Calculated properties

Na2CrSb2S6 (space group C2/m, monoclinic), Sb-121 Mossbauer data; r2SCAN meta-GGA; Sb IS vs. InSb: -6.64 mm/s; quadrupolar coupling constant at the Sb nucleus: -2.26 mm/s; Vzz at the Sb nucleus: 5.15 ×10²¹ V/m²; asymmetry parameter of the electric field gradient at Sb: 0.60
Ag2MgSbSe4 (space group I-4, tetragonal), Sb-121 Mossbauer data; r²SCAN+rVV10; Sb IS vs. InSb: -4.64 mm/s; quadrupolar coupling constant at the Sb nucleus: 0.49 mm/s; Vzz at the Sb nucleus: -1.12 ×10²¹ V/m²; asymmetry parameter of the electric field gradient at Sb: 0.00
Sr2ZnSbO6 (space group P2_1/c, monoclinic), Sb-121 Mossbauer data; r2SCAN meta-GGA; Sb IS vs. InSb: 8.12 mm/s; quadrupolar coupling constant at the Sb nucleus: -0.50 mm/s; Vzz at the Sb nucleus: 1.14 ×10²¹ V/m²; asymmetry parameter of the electric field gradient at Sb: 0.44
Hf5PdSb3 (space group P63/mcm), 121Sb Mössbauer spectrum; r2SCAN meta-GGA; Sb IS vs. InSb: 2.10 mm/s; quadrupolar coupling constant at the Sb nucleus: 0.78 mm/s; Vzz at the Sb nucleus: -1.79 ×10²¹ V/m²; asymmetry parameter of the electric field gradient at Sb: 0.46